DFT results

CH3NC(CH3)NCH2(ads) → CH3NC(CH3)NCH(ads) + H(ads) on the Ir(111) surface / harmonic transition-state theory on RPBE//rev-vdW-DF2 / base-10 logarithm of the forward reaction rate constant in s⁻¹ at 200 °C 5.4 / base-10 logarithm of the forward reaction rate constant in s⁻¹ at 300 °C 6.7 / base-10 logarithm of the forward reaction rate constant in s⁻¹ at 400 °C 7.6 / log10 of the site-normalized backward rate constant in s⁻¹ at unit coverages, 300 °C 6.8 / log10 of the reactive uptake coefficient per gas-surface collision at T = 300 °C -0.1
surface reaction between Al(CH3)3Cl* and MoCl4* giving Al(CH3)2Cl* and Mo(CH3)Cl4* on molybdenum (321) / harmonic transition-state theory on r2SCAN+rVV10//rev-vdW-DF2 (remark: the same calculation in rev-vdW-DF2 missed its lab check on barriers; the barrier may be far too high, as the path may not begin at the reactant's lowest pose; only an estimate, as no saddle converged; further bonds break past the saddle) / base-10 logarithm of the per-site forward rate constant in s⁻¹ at 200 °C and unit coverages -2.2 / base-10 logarithm of the per-site forward rate constant in s⁻¹ at 300 °C and unit coverages 0.4 / base-10 logarithm of the per-site forward rate constant in s⁻¹ at 400 °C and unit coverages 2.2 / log10 of the site-normalized backward rate constant in s⁻¹ at unit coverages, 300 °C -0.1
CHCC* → CH* + C2* on Ru(0001) / harmonic transition-state theory on r2SCAN+rVV10//rev-vdW-DF2 (remark: the same calculation in rev-vdW-DF2 missed its lab check on barriers) / base-10 logarithm of the forward reaction rate constant in s⁻¹ at 200 °C 2.2 / base-10 logarithm of the forward reaction rate constant in s⁻¹ at 300 °C 4.0 / base-10 logarithm of the forward reaction rate constant in s⁻¹ at 400 °C 5.3 / log10 of the site-normalized backward rate constant in s⁻¹ at unit coverages, 300 °C 1.1
surface reaction acac(ads) → CH3C(O)CHC(CH2)O(ads) + H(ads) on Rh(111), acac: acetylacetonate / harmonic transition-state theory on optB88-vdW//rev-vdW-DF2 (remark: the same calculation in rev-vdW-DF2 missed its lab check on barriers) / base-10 logarithm of the forward reaction rate constant in s⁻¹ at 200 °C 9.8 / base-10 logarithm of the forward reaction rate constant in s⁻¹ at 300 °C 10.4 / base-10 logarithm of the forward reaction rate constant in s⁻¹ at 400 °C 10.9 / log10 of the site-normalized backward rate constant in s⁻¹ at unit coverages, 300 °C 7.0
the reaction Al(CH3)2Cl2* → Al(CH3)Cl2* + CH3* on Al-terminated RuAl(100) / harmonic transition-state theory on optB88-vdW//rev-vdW-DF2 (remark: the same calculation in rev-vdW-DF2 missed its lab check on barriers) / base-10 logarithm of the forward reaction rate constant in s⁻¹ at 200 °C 11.0 / base-10 logarithm of the forward reaction rate constant in s⁻¹ at 300 °C 11.6 / base-10 logarithm of the forward reaction rate constant in s⁻¹ at 400 °C 11.9 / log10 of the site-normalized backward rate constant in s⁻¹ at unit coverages, 300 °C 7.2
splitting of chemisorbed HCN into adsorbed CN and a hydrogen adatom on Si-terminated MoSi2(112) with the tetragonal structure / harmonic transition-state theory on r2SCAN+rVV10//rev-vdW-DF2 (remark: the same calculation in rev-vdW-DF2 missed its lab check on barriers; the surface itself rearranges) / base-10 logarithm of the forward reaction rate constant in s⁻¹ at 200 °C 0.8 / base-10 logarithm of the forward reaction rate constant in s⁻¹ at 300 °C 3.0 / base-10 logarithm of the forward reaction rate constant in s⁻¹ at 400 °C 4.6
surface reaction TiF4* + AlCl3* → AlCl3F* + TiF3* on the Al-terminated γ-TiAl(110) surface / harmonic transition-state theory on rev-vdW-DF2 (remark: this method missed its lab check on barriers) / base-10 logarithm of the per-site forward rate constant in s⁻¹ at 200 °C and unit coverages 3.6 / base-10 logarithm of the per-site forward rate constant in s⁻¹ at 300 °C and unit coverages 5.2 / base-10 logarithm of the per-site forward rate constant in s⁻¹ at 400 °C and unit coverages 6.3 / log10 of the site-normalized backward rate constant in s⁻¹ at unit coverages, 300 °C 12.3
cleavage of hydrogen from surface-bound CHCHCH, with CHCHC and H both staying adsorbed, on C54-TiSi2(111) terminated by silicon / harmonic transition-state theory on r2SCAN+rVV10//rev-vdW-DF2 (remark: the same calculation in rev-vdW-DF2 missed its lab check on barriers) / base-10 logarithm of the forward reaction rate constant in s⁻¹ at 200 °C -1.1 / base-10 logarithm of the forward reaction rate constant in s⁻¹ at 300 °C 1.4 / base-10 logarithm of the forward reaction rate constant in s⁻¹ at 400 °C 3.2 / log10 of the site-normalized backward rate constant in s⁻¹ at unit coverages, 300 °C 3.7